Computed values

When the complex formed by C on the N site and the H interstitial (C_N–H_i) in h-BN (P6_3/mmc, no. 194) (at the measured lattice, charge -1, spin 1/2, about C3v symmetry, nucleus: B with 3 N at 1.48 Å and 1 H at 1.55 Å, 1.55 Å from the atom with the most spin) is calculated with r2SCAN on HSE06 geometries (remark: this charge is never the stable one; in a test radical the isotropic part was over 25% off the all-electron value), the isotropic ¹¹B hyperfine coupling a is 92.3 MHz and the axial ¹¹B hyperfine coupling b (A∥ = a + 2b) is 22.3 MHz.
We ran r2SCAN on HSE06 geometries on the complex formed by B on the Ga site and Mn on the Ga site (B_Ga–Mn_Ga) in alpha-GaN (charge -1, spin 5/2, about C1 symmetry, nucleus: B with 4 N at 1.58 to 1.70 Å, part of the defect, 3.13 Å from the atom with the most spin) (remark: in a test radical the isotropic part was over 25% off the all-electron value) and found that its isotropic ¹¹B hyperfine coupling a is 2.36 MHz and its axial ¹¹B hyperfine coupling b (A∥ = a + 2b) is 0.80 MHz.
When the complex formed by B on the Al site and Ge on the Al site (B_Al–Ge_Al) in w-AlN (charge 0, spin 1/2, about C1 symmetry, nucleus: B with 4 N at 1.58 to 1.69 Å, part of the defect, 3.14 Å from the atom with the most spin) is calculated with hybrid DFT (HSE06) (remark: this charge is never the stable one; in a test radical the isotropic part was over 25% off the all-electron value), the isotropic ¹¹B hyperfine coupling a is 24.0 MHz and the axial ¹¹B hyperfine coupling b (A∥ = a + 2b) is 2.76 MHz.
We ran DD-PBE0 on HSE06 geometries on the complex formed by B on the C site and a missing C atom (B_C–V_C) in beta-SiC (3C polytype, charge 0, spin 1/2, about Cs symmetry, nucleus: B with 4 Si at 1.92 to 1.97 Å, part of the defect, 4.62 Å from the atom with the most spin) and found that its isotropic ¹¹B hyperfine coupling a is -1.79 MHz, its axial ¹¹B hyperfine coupling b (A∥ = a + 2b) is 0.75 MHz, its quadrupole coupling eQVzz/h of ¹¹B is 0.81 MHz and its net spin on the atom (in its Voronoi cell) is 0.003 electrons.